First-principles data

Formula & Space group & System & Method & Remark & Nuclear quadrupole coupling constant C$_{Q}$ of ⁴⁷Ti [MHz] \\
\hline
rutile (TiO$_{2}$) & - & point defect Tc$_{\mathrm{Ti}}$, charge -1, spin 1, about D2h symmetry, nucleus: Ti with 6 O at 1.92 to 1.98 Å, 3.6 Å from the atom with the most spin, mean of 4 alike & r²SCAN on HSE06 geometries & not checked against measurements & 12.0 \\
tetragonal SrTiO3 & I4/mcm & Cr on Ti's site, charge -1, spin 3/2, about C1 symmetry, nucleus: Ti with 6 O at 1.86 to 2.05 Å, 3.84 Å from the atom with the most spin, mean of 3 alike & r²SCAN on HSE06 geometries & not checked against measurements; some of the distortion may be the host's own; its structure isn't quite that of the measured centre & 3.45 \\